Calculated properties

DFT (r2SCAN) gives Sr2MgNi16 (R3m) a 4d-projected local density of states at the Fermi level per eV per strontium atom of 0.18 and a 3d-projected local density of states at the Fermi level per eV per nickel atom of 1.03.

r2SCAN+U predicts that Fe$_3$OF$_5$ (P2$_1$) has a mean Bader charge on iron atoms of 1.73 e, a mean Bader charge on oxygen atoms of -1.21 e and a mean Bader charge on fluorine atoms of -0.80 e.

DFT (r2SCAN) gives Al$_3$In$_2$Ba$_3$ (P6$_3$/mmc) a plasma energy ħω_p of 2.34 eV, an RMS Fermi velocity of 3.75 ×10⁵ m/s, a ρλ of 37.0 ×10⁻¹⁶ Ω m², a lowest Drude plasma frequency of 2.17 eV, a largest intraband plasma frequency of 2.65 eV and an electrical resistivity times electron mean free path (ρ·λ) for transport along the best axis of 29.0 ×10⁻¹⁶ Ω m².

DFT (r2SCAN) predicts that Li3InU3Se8 (R-3m) has a number of 5s electrons per indium atom in filled states of 1.0, a band center ε_5s − E$_F$ of occupied In states of -6.63 eV, a number of 5p electrons per indium atom in filled states of 1.6, a number of 6d electrons per uranium atom in filled states of 2.1, a number of 5f electrons per uranium atom in filled states of 3.0 and a band center ε_5f − E$_F$ of occupied U states of -0.81 eV.

r2SCAN+rVV10 gives Ac$_2$GeI$_2$ (P$\bar{3}$m1) an average atomic basin volume of actinium from Bader analysis of 28.3 Å3, an average atomic basin volume of germanium from Bader analysis of 42.0 Å3 and an average atomic basin volume of iodine from Bader analysis of 53.1 Å3.

DFT (r2SCAN) predicts that Hf3Pd4Zn4 (Immm) has an unscreened intraband plasma energy of 4.28 eV, a minimum principal-axis bare plasma energy ħω_p,min of 2.60 eV, a lowest plasmon excitation energy of 13.28 eV, a negative of the ratio of the real to the imaginary part of the permittivity at 633 nm of 0.37, an α$_s$ (opaque sample) of 37 % and a visible light transmittance of a 10 nm film of 28 %.

DFT (r2SCAN) predicts that NbP$_3$O$_9$ (Cc) has a Curie temp. of 6.7 K, a mean-field ordering temperature of 11 K, a Weiss temperature of 11 K, a magnon bandwidth of 5.8 meV, a spin-wave stiffness coefficient of 11 meV Å² and a micromagnetic exchange stiffness of 0.05 pJ/m.

DFT (r2SCAN) predicts that Cu$_3$Sc$_5$ (P4/mmm) has a V/N of 19.1 Å³ per atom.